Computed values

rev-vdW-DF2//r²SCAN+rVV10 run on a-Si3N4 surface bearing 4.3 NH2 groups and 4.3 NH groups per nm², reaction N-H* + PH2(tBu) → N-PH2* + isobutane (PH2(tBu) = (tert-butyl)phosphine), 1.16 nm² surface unit cell (remark: r2SCAN+rVV10 missed its lab check on barriers; its edge-sharing tetrahedra may be unusually reactive; one patch of a glass that a learned potential made; the slab has a lower form) finished: activation energy from the adsorbed state = 2.55 eV, E_TS − E(separated reactants) = 2.08 eV
HSE06-D3(BJ)//r²SCAN+rVV10 with a ωB97M-V cluster correction run on H/Ge(110) surface, H-covered everywhere but the reaction site, reaction AsH3(g) → AsH2* + H* (dissociative adsorption) at two bonded surface atoms (bare Ge and bare Ge), surface cell area 1.36 nm² (remark: r2SCAN+rVV10 missed its lab check on barriers) finished: activation barrier relative to the adsorbed state = 0.99 eV, saddle-point energy relative to the separated reactants = 0.24 eV, activation energy of the reverse reaction = 2.17 eV
RPBE//r²SCAN+rVV10 run on clean GaAs(001) with the c(4×4)β reconstruction, reaction Ga(CH3)3(g) → Ga(CH3)2* + CH3* (dissociative adsorption) at the two atoms of one dimer (bare As and bare As), mid-block dimer, 1.28 nm² periodic cell (remark: r2SCAN+rVV10 missed its lab check on barriers) finished: activation barrier relative to the adsorbed state = 1.59 eV, saddle-point energy relative to the separated reactants = 1.80 eV, activation energy of the reverse reaction = 1.67 eV, max(E_j − E_i) over all states i and later states j of the reaction path = 1.80 eV
ωB97M-V//r²SCAN+rVV10 with a CCSD(T) cluster correction run on Si0.5Ge0.5(001) 2×1, H-covered, strained to Si, −2.0%, reaction Si2H6(g) + H* → SiH3* + SiH4(g) (exchange with a surface group; the molecule's Si atom gives one of its own H atoms to the leaving group, and takes the surface's) at a surface Si atom, surface cell area 2.36 nm² (remark: not checked against measurements; one random arrangement of the alloy) finished: activation barrier relative to the adsorbed state = 2.02 eV, saddle-point energy relative to the separated reactants = 1.54 eV, reverse activation barrier measured from the adsorbed final state = 2.08 eV, E_a,overall incl. desorption (largest energy increase from any state to a later one) = 2.02 eV
RPBE//r²SCAN+rVV10 run on otherwise H-terminated 4H-SiC(0001), reaction H(g) + F* → HF(g) (abstraction by a radical) at a surface Si atom, H bonded to a neighbouring Si, A = 0.98 nm² per cell (remark: r2SCAN+rVV10 missed its lab check on barriers; its electronic state is in doubt) finished: activation barrier relative to the adsorbed state = 1.25 eV, saddle-point energy relative to the separated reactants = 1.31 eV, reverse activation barrier measured from the adsorbed final state = 1.02 eV, E_a,overall incl. desorption (largest energy increase from any state to a later one) = 1.31 eV
rev-vdW-DF2//r²SCAN+rVV10 run on amorphous TiO2 with 4.1 OH/nm², reaction O-H* + MoO2Cl2 → O-MoOCl2(OH)*, 1.46 nm² surface unit cell (remark: r2SCAN+rVV10 missed its lab check on barriers; a lower path may exist; one patch of a glass that a learned potential made) finished: activation energy from the adsorbed state = 1.27 eV, E_TS − E(separated reactants) = 0.20 eV
rev-vdW-DF2//r²SCAN+rVV10 run on mono-H-terminated Si(100)-(2×1) (one H bonded to each dimer atom), etch step (*Si)SiF3 + HF(g) + NH3(g) → *SiH + NH3(g) + SiF4(g) (HF breaking the last Si-Si back bond, with NH3 as the proton's relay; once the site has reacted with 2 HF), surface unit cell of 1.18 nm² (remark: r2SCAN+rVV10 missed its lab check on barriers; a higher saddle may lie on the way) finished: energy barrier referenced to an intermediate = 0.58 eV, transition-state energy vs. reactants at infinite separation = -0.27 eV, reverse reaction barrier with the products still adsorbed = 1.50 eV, E_a,overall (largest rise from any state to a later one, incl. desorption) = 0.64 eV
HSE06-D3(BJ)//r²SCAN+rVV10 run on SiOCH, modeled as methylated amorphous SiO2 with 2.8 Si-CH3 and 1.4 OH per nm², reaction O-H* + Si2H6 → O-SiH2(SiH3)* + H2, 1.45 nm² surface unit cell (remark: r2SCAN+rVV10 missed its lab check on barriers; one patch of a glass that a learned potential made; the slab may have a lower form) finished: activation energy from the adsorbed state = 1.66 eV, E_TS − E(separated reactants) = 1.09 eV
HSE06-D3(BJ)//r²SCAN+rVV10 run on amorphous Si2N2O (1.7 NH2/nm², 3.4 OH/nm², 3.4 NH/nm²), reaction N-H* + PH2(tBu) → N-PH(tBu)* + H2 (PH2(tBu) = (tert-butyl)phosphine), 1.18 nm² surface unit cell (remark: r2SCAN+rVV10 missed its lab check on barriers; its edge-sharing tetrahedra may be unusually reactive; one patch of a glass that a learned potential made; the slab has a lower form) finished: activation energy from the adsorbed state = 2.41 eV, E_TS − E(separated reactants) = 1.78 eV
rev-vdW-DF2//r²SCAN+rVV10 run on GaN(10-10) slab whose top Ga atoms each carry one NH2 and whose top N atoms each carry one H, reaction N-GaMe2* + NH2 → N-GaMe(CH2)* + NH3 (hydrogen abstraction by a radical; following N-H* + GaMe3 → N-GaMe2* + CH4; the grafted Ga is bonded to one N and one NH2 of the surface), 0.99 nm² surface cell (remark: not checked against measurements) finished: energy barrier relative to the adsorbed reactants = 0.05 eV, relative energy of the TS (separated reactants = 0) = -0.17 eV, E(TS) − E(adsorbed products) = 0.55 eV, overall ΔE‡ including the desorption step (greatest rise from any state to any that follows it) = 0.29 eV
r²SCAN+rVV10 run on bare (111) face of copper, reaction C6H6N* + NH3 → aniline + NH2* at a full inhibitor layer of aniline (bound by aniline → C6H6N* + ½ H2; 5.4 per nm²), 1.48 nm² surface unit cell (remark: this method missed its lab check on layers' densities and losses; the reference surface relaxed to a lower form) finished: activation energy from the adsorbed state = 0.94 eV, E_TS − E(separated reactants) = 0.67 eV, reaction energy to the adsorbed products, relative to the separated reactants = -0.32 eV, reaction energy from the separated reactants to the separated products = 0.38 eV, byproduct desorption energy, E_des = 0.69 eV
optB88-vdW//r²SCAN+rVV10 run on bare (0001) face of ruthenium, reaction BuSH → SBu* + H* (by S-H scission; BuSH = butanethiol), 1.01 nm² surface unit cell (remark: r2SCAN+rVV10 missed its lab check on barriers) finished: activation energy from the adsorbed state = 0.14 eV, E_TS − E(separated reactants) = -1.57 eV
r²SCAN+rVV10 run on amorphous Na2Si2O5, reaction Na-O + H2O → Na-OH + H-O of one molecule with one Na-O bond, at one 2.2 Å bond picked as typical, with the attacked Na bonded to 6 O, and the leaving O to 1 Si and 3 Na at angles of 93°, 103° and 124° to the bond (remark: barely checked against measurements; a learned potential made the glass; other bonds change too; probably about 0.2 eV too low, to judge by coupled cluster on molecules; the search is unsure in glasses with a metal; includes the molecule's move from another atom, where it may react more easily; the attacked bond doesn't fully break) finished: ΔE‡ relative to the molecule's lowest minimum beside the bond = 1.16 eV
r²SCAN+rVV10 run on bare TiN(100) surface, reaction [C5H4N]* + Ru(dmbd)(CO)3 → [C5H4N]Ru(dmbd)(CO)2* + CO (Ru(dmbd)(CO)3 = tricarbonyl(2,3-dimethylbutadiene)ruthenium) at a full inhibitor layer of pyridine (bound by pyridine → C5H4N* + ½ H2; 4.5 per nm²), 1.78 nm² surface unit cell (remark: not checked against measurements; a structure isn't fully relaxed; from a constrained structure, not a true saddle; its electronic state is in doubt) finished: activation energy from the adsorbed state = 6.14 eV
ωB97M-V//r²SCAN+rVV10 with a CCSD(T) cluster correction run on Si0.75Ge0.25(001) 2×1, Cl-covered, strained to Si, −1.0%, reaction GeH4(g) + Cl* → H* + GeH3Cl(g) (exchange with a surface group; the two bonds swap partners) at a surface Si atom, surface cell area 2.36 nm² (remark: not checked against measurements; one random arrangement of the alloy) finished: activation barrier relative to the adsorbed state = 1.73 eV, saddle-point energy relative to the separated reactants = 1.59 eV, reverse activation barrier measured from the adsorbed final state = 1.53 eV, E_a,overall incl. desorption (largest energy increase from any state to a later one) = 1.73 eV
rev-vdW-DF2 on r²SCAN+rVV10 geometries run on glassy Y2Si2O7, reaction Si-O + H2O → Si-OH + H-O of one molecule with one Si-O bond, at a 1.64 Å scissile bond chosen as representative, where the attacked silicon has 4 O ligands and the leaving oxygen binds 1 Si and 2 Y at 97° and 124° to the bond (remark: barely checked against measurements; a learned potential made the glass; other bonds change too; probably about 0.2 eV too low, to judge by coupled cluster on molecules; the search is unsure in glasses with a metal; the highest of 2 saddles; includes the molecule's move from another atom, where it may react more easily; a higher saddle may lie on the way) finished: ΔE‡ relative to the molecule's lowest minimum beside the bond = 1.41 eV